{"formula": "monoclinic Ge2SiAs2", "sg": "No. 12", "xc": "r2SCAN0", "calculated smallest direct band-gap energy Eg,dir [eV]": 2.25, "D_calc [g/cc]": 4.34, "E_hull (compound itself excluded from the hull) [meV atom⁻¹]": 44}
{"formula": "triclinic silver bichromate", "sg": "No. 2", "xc": "HSE", "calculated smallest direct band-gap energy Eg,dir [eV]": 2.50}
{"formula": "Zr4NbN7", "sg": "C2/m", "xc": "HSE", "calculated smallest direct band-gap energy Eg,dir [eV]": 0.96, "D_calc [g/cc]": 6.59}
{"formula": "monoclinic Zn9Ga4Te11", "sg": "No. 6", "xc": "r2SCAN+rVV10", "calculated smallest direct band-gap energy Eg,dir [eV]": 0.37}
{"formula": "Ga5Al7O16", "sg": "R3m", "xc": "HSE", "calculated smallest direct band-gap energy Eg,dir [eV]": 3.54}
{"formula": "tetragonal HfB2O5", "sg": "No. 141", "xc": "HSE", "calculated smallest direct band-gap energy Eg,dir [eV]": 6.70}
{"formula": "triclinic Ni3MnSc4O12", "sg": "No. 2", "xc": "r2SCAN+U", "calculated smallest direct band-gap energy Eg,dir [eV]": 0.21}
{"formula": "trigonal CaZn2Si4As6", "sg": "No. 143", "xc": "HSE", "calculated smallest direct band-gap energy Eg,dir [eV]": 1.37, "calculated band gap with SOC [eV]": 1.27}
{"formula": "HfZrO4", "sg": "P-4m2", "xc": "HSE", "calculated smallest direct band-gap energy Eg,dir [eV]": 6.05, "D_calc [g/cc]": 8.31, "E_hull (compound itself excluded from the hull) [meV atom⁻¹]": 42}
{"formula": "trigonal B2OS2", "sg": "No. 164", "xc": "HSE", "calculated smallest direct band-gap energy Eg,dir [eV]": 5.14}
{"formula": "BeAl2SiN4", "sg": "I-42m", "xc": "HSE", "calculated smallest direct band-gap energy Eg,dir [eV]": 4.69, "D_calc [g/cc]": 3.26, "E_hull (compound itself excluded from the hull) [meV atom⁻¹]": 53}
{"formula": "orthorhombic Li2HfTa2Ir3Ga2As", "sg": "No. 44", "xc": "HSE", "calculated smallest direct band-gap energy Eg,dir [eV]": 1.98, "D_calc [g/cc]": 13.09}